DFT results

1. Li2Pd2Sn (R3m): r2SCAN calculated E_gap 0.0 eV
2. Li2Y2HgTeSe4 (R3m): r²SCAN+D4 calculated E_gap 0.0 eV
3. LiMn2AlTe4 (I-42m): r²SCAN+rVV10 calculated E_gap 0.4 eV
4. PCl4 (Cm): r²SCAN+D4 calculated E_gap 2.7 eV
5. EuTe (F-43m): r²SCAN+rVV10 calculated E_gap 0.6 eV [measured: EuTe (NaCl type, Fm-3m): band gap 2.0 eV (4f to 5d(t2g) conduction band)]
6. T2-MgAl2C2: r2SCAN calculated E_gap 2.1 eV
7. BaMg2Ge2 (I4/mmm): HSE06 calculated E_gap 0.0 eV
8. Cs4PbMnTe4 (I-4): PBE calculated E_gap 1.2 eV